Calculated properties

formula, space group, case, functional, remark, result
As2PS6, "P-31m, No. 162", -, r²SCAN+rVV10, -, ΔHf -0.1 eV atom⁻¹
zinc-blende BeTe, -, "Si(Te), 1 out of 27", r2SCAN, -, largest local spin magnetic moment μ_spin 0.422 μ_B
Sc2HfN3, P-3m1, -, HSE06, -, DOS within ~0.4 eV of EF 0.145 states/eV per atom
In6Ag3Sr2, "P-62m, No. 189", -, AM05, doubtful: it includes the strain energy of another functional's geometry, ΔHf -0.3 eV atom⁻¹
LaRhPdSbAs, P4/nmm, "(100) surface, 4.5 Å film", PBEsol, -, DOS within ~0.2 eV of EF 0.476 states/eV per atom
YMnNiGe2, I-4m2, -, PBEsol, -, V/N 16 Å³/atom
L12 Pd3Ti, "Pm-3m, No. 221", "Co(Pd), 1 out of 24", SevenNet-l3i5 (machine-learned potential), -, substitution energy E_sub 0.8 eV
SnCuSb2, "I-42d, No. 122", "(110) face, 4.3 Å thick film", HSE06, doubtful, DOS within ~0.2 eV of EF 0.564 states/eV per atom
MnNaKH6, "F-43m, No. 216", -, LDA, doubtful: the cell and its end members may not have kept one structure, ΔE_mix vs. Fm-3m K2MnH6 and Fm-3m Na2MnH6 15.34 meV atom⁻¹
antiperovskite ZnNi3C, -, "Li(Zn), 1 out of 8", r²SCAN+rVV10, -, substitution energy E_sub -0.3 eV
PdPt7Ge2Si6, "Pm, No. 6", "V(Pt)× (site 2 of 7), periodic cell with 32 atoms", r²SCAN+D3(BJ), -, DOS within ~0.4 eV of EF 0.236 states/eV per atom
Ga2SSe2, Cm, "(010) surface, 9.4 Å film", HSE06, -, calculated Eg 2.8 eV